With PBEsol, we obtain for the neutral Ca_{Pt} defect (12-fold site) in CaPt5Sb (P-1) (cell size N_atoms = 42) an average outward movement of the atoms coordinating the defect site of 0.088 angstrom and a largest displacement magnitude among host-lattice atoms of 0.268 angstrom.
With r2SCAN, we obtain for a neutral Cu-on-Sn antisite (3-fold site) in ZrCuSn (P31m) (27-atom cell) an average outward movement of the atoms coordinating the defect site of -0.146 angstrom and a largest displacement magnitude among host-lattice atoms of 0.162 angstrom.
Calculations on the neutral Mo_{Pd} defect (site 2 of 2) in MoPd3 (I4/mmm) (cell size N_atoms = 36) with r2SCAN yield an average outward movement of the atoms coordinating the defect site of -0.015 angstrom and a largest displacement magnitude among host-lattice atoms of 0.078 angstrom.
Calculations on the neutral V_{Se} defect (next to 3 Cd and 1 Mg) in MgCd6ZnSe8 (I-4m2) (cell size N_atoms = 32) with r2SCAN yield an average outward movement of the atoms coordinating the defect site of -0.290 angstrom and a largest displacement magnitude among host-lattice atoms of 0.798 angstrom.